Q: What does r²SCAN+rVV10 give for the band of the bend of OH bonded to two Al and Hf (mixed with the bend of OH bonded to two Al; the lower in wavenumber of 2 such; 2 modes per cell) at the reacting site before the step O-H* + (O)2HfCl2* → (O)3HfCl* + HCl (earlier: HfCl4 binds at O-H and loses Cl as HCl, then the grafted group loses Cl as HCl to another O-H) on (0001)-oriented α-Al2O3 with a hydroxylated surface (15.3 bridging OH sites/nm²) (computational cell 1.4 nm² in area)?
A: The share of the assigned vibration in the band is 46 %.

Q: What does r²SCAN+rVV10 give for the band of the wag of AsH2 bonded to Si (mixed with the antisymmetric Si-C stretch of CH bonded to three Si; skeletal bend at CH bonded to three Si; one mode per cell) at the reacting site after the step AsH3(g) → AsH2* + H* (at the two atoms of one dimer (bare Si and bare C)) on clean Si(001)-2×1 (2.4 nm² cell) (remark: the product may have lower forms; less sure, as it couples to atoms that were held)?
A: The share of the assigned vibration in the band is 44 %.

Q: What does r²SCAN+rVV10 give for the band of the skeletal bend at C bonded to three C and Ru (the 2nd highest in wavenumber of 3 such; 2 modes per cell) at the reacting site after the step Ru(dmbd)(CO)3 → Ru(dmbd)(CO)2* + CO* (dmbd = 2,3-dimethylbutadiene) on uncovered (110) face of molybdenum (computational cell 1.1 nm² in area) (remark: the product may have lower forms)?
A: The share of the assigned vibration in the band is 34 %.

Task: estimate the r²SCAN+rVV10 result for the band of the bend of OH bonded to Hf and Si (mixed with the Si-O stretch of O bonded to Hf and Si; 2 modes per cell) at the reacting site after the step O-HfBr3* + NH3 → O-HfBr2(NH2)* + HBr (earlier: HfBr4 binds at O-H and loses Br as HBr) on α-cristobalite SiO2(101) with 4.9 single silanols per nm² (1.6 nm² cell) (remark: the product may have lower forms).
Answer: share of the assigned vibration in the band 43 %